{"formula": "amorphous In-Ga-Zn oxide (In:Ga:Zn = 2:3:1)", "case": "O atom (neighbours Ga at 1.81 Å (which has 4 O), Ga at 1.85 Å (3 O), In at 2.24 Å (6 O); 3.26 Å from the defect) at an O vacancy (charge 0; the missing O was bonded to 1 In and 2 Ga; nearest metals Ga at 1.7 Å, Ga at 1.8 Å, In at 2.6 Å, In at 3.2 Å and Zn at 3.5 Å)", "xc": "HSE06 on r2SCAN geometries", "remark": "such values missed their lab check; a learned potential made the glass", "C_Q(¹⁷O) [MHz]": 5.86, "EFG asymmetry parameter η": 0.43}